compound, system, theory, remark, result
bare Cu(111), "reaction MoF6 → MoF5* + F* (dissociative adsorption), 0.88 nm² cell", r²SCAN+rVV10, not checked against measurements; the path was followed in a higher electronic state, reaction energy (from the separated reactants to the product) -0.88 eV
corundum (aluminium oxide), "nearest-neighbor V_O–Hf_Al pair, in its lowest form at each charge", DD-r²SCAN, the supercell may bias an open shell's anisotropy; not checked against measurements, lowest principal value of the elastic dipole (positive if it expands the crystal) (charge 0) 9.1 eV; middle principal value of the elastic dipole (positive if it expands the crystal) (charge 0) 12.7 eV; highest principal value of the elastic dipole (positive if it expands the crystal) (charge 0) 17.6 eV
SiH3OCH3 bound to the Si-terminated (210) face of HfSi (unit cell with b < c < a), -, rev-vdW-DF2, this method missed its lab check on binding energies, harmonic free energy of adsorption at 10 Pa (200 °C) -0.35 eV; harmonic free energy of adsorption at 10 Pa (300 °C) -0.08 eV; harmonic free energy of adsorption at 10 Pa (400 °C) 0.19 eV
a-In2O3, "In atom (bonded to 5 O; 3.09 Å from the defect) at an O vacancy with one H 2.8 Å away (charge -1; as H on metal; the missing O was bonded to 4 In; the metals nearest to the vacant site are In at 1.8 Å, In at 2.1 Å, In at 2.1 Å, In at 2.6 Å and In at 3.7 Å)", DFT-r2SCAN, "not checked against measurements; a learned potential made the glass; it may ionize in a larger cell; metals trap two of the electrons, and in HSE06 such forms are almost never as stable as charge +1; without the cell's charged background, about 0.2 eV higher per unit of positive charge; with the core hole its sign may differ", initial-state In 1s binding-energy shift (relative to its element's mean in the defect-free film) 0.32 eV; initial-state In 1s binding-energy shift (relative to the same atom without the defect) 0.08 eV
amorphous SiO2 with surface densities of 2.1 OSi(CH3)3 and 2.1 OH per nm², "C atom (in C5H10O2; bonded to 4 C) of reacted tBuCOOH (turned into C6H13O2 (with CH3 from the slab, on Si)), coverage 0.69 per nm²", r²SCAN ΔSCF on r²SCAN+rVV10 geometries, "its lab check passed, but had no case like this; one small patch, and a learned potential made the glass; the surface is metastable, as it has a lower form; other products may be lower", "core-level C 1s binding energy (from the vacuum level of the adsorbate-free surface, calibrated to one measured line) 289.66 eV"
the reaction 1/2 [Al(N(CH3)2)3]2(g) + Ni(CH2CHCH2)2(g) → NiAl(s) + 3 CH3NCH2(g) + 2 C2H2(g) + 3/2 H2(g) + 2 CH3(g), -, ωB97M-V with measured sublimation enthalpies and rev-vdW-DF2's formation energy of the solid, this method missed its lab check, reaction enthalpy at 298 K 9.31 eV
amorphous In-Ga oxide (In:Ga = 1:2), "O atom (bonded to 2 In and 1 Ga at 1.85 to 2.16 Å), defect-free, quenched sample 5", DFT-r2SCAN, such values missed their lab check; a learned potential made the glass, quadrupole coupling C_Q of ¹⁷O 6.05 MHz; field-gradient asymmetry η 0.09
[Sr(C10H12N2O8)(H2O)3]²⁻(aq), "tricapped trigonal prismatic, singlet, ligand bound by 2 amine N and 4 carboxyl O; ligand, in any protonation state: ethylenediaminetetraacetate", B3LYP-D4/C-PCM with no outer waters, -, highest harmonic wavenumber 3851 cm-1